H-decorated As vacancy near the Al2O3 interface on the In-terminated InAs(001) surface, 2.0 Å below interface 1 on the InAs side, top Al2O3/cation-terminated InAs(001) interface by HISS (remark: one site in one model; one charge is only metastable; includes a wider rearrangement of the stack; its depth differs with its charge; the same calculation in HSE06 missed its lab check) -> thermodynamic charge transition level ε(+2/+1) referenced to the InAs valence band maximum 0.91 eV, thermodynamic charge transition level ε(0/-1) referenced to the InAs valence band maximum 1.27 eV